DFT results

Task: estimate the DFT (r2SCAN) result for a neutral vacant cesium site (VCs) in cubic perovskite CsCdCl₃ (35-atom cell).
Answer: average outward displacement of the defect's nearest neighbors 0.086 angstrom and displacement d_max of the most displaced host atom 0.105 angstrom

Task: estimate the DFT (r2SCAN) result for a neutral vacant platinum site (VPt) in triclinic PtAu₃Ag₄ in P-1, #2 (32-atom cell).
Answer: average outward displacement of the defect's nearest neighbors -0.031 angstrom and displacement d_max of the most displaced host atom 0.069 angstrom

Q: What does DFT (r2SCAN) give for neutral ruthenium on the copper site (RuCu) in tetragonal RuCuAl₃ in I4mm, #107 (25-atom cell)?
A: The average outward displacement of the defect's nearest neighbors is -0.012 angstrom and the displacement d_max of the most displaced host atom is 0.057 angstrom.

Q: What does DFT (PBEsol) give for a neutral vacant gallium site (VGa) in tetragonal MnPd₂Ga in P4/mmm, #123 (32-atom cell)?
A: The average outward displacement of the defect's nearest neighbors is -0.020 angstrom and the displacement d_max of the most displaced host atom is 0.107 angstrom.

Task: estimate the DFT (r2SCAN) result for a neutral vacant barium site (VBa) (8-fold site) in monoclinic Ba₂SiS₄ in P2₁/m, #11 (28-atom cell).
Answer: average outward displacement of the defect's nearest neighbors 0.093 angstrom and displacement d_max of the most displaced host atom 0.273 angstrom

Q: What does r2SCAN+D3(BJ) give for a neutral B vacancy in VB2F8 in C2/m (33-atom cell)?
A: The average outward displacement of the defect's nearest neighbors is 0.657 angstrom and the displacement d_max of the most displaced host atom is 1.130 angstrom.

Q: What does DFT (r2SCAN) give for neutral carbon on the nitrogen site (CN) (site 1 of 2) in trigonal ordered Hf₂.₅Zr₀.₅C₂N in P3m1, #156 (48-atom cell)?
A: The average outward displacement of the defect's nearest neighbors is -0.015 angstrom and the displacement d_max of the most displaced host atom is 0.022 angstrom.

Q: What does DFT (PBEsol) give for a neutral vacant iron site (VFe) (next to 8 Fe, 2 Ni, 1 Pd and 1 Pt) in monoclinic Fe₉PtPdNi in Pm, #6 (24-atom cell)?
A: The average outward displacement of the defect's nearest neighbors is -0.033 angstrom and the displacement d_max of the most displaced host atom is 0.081 angstrom.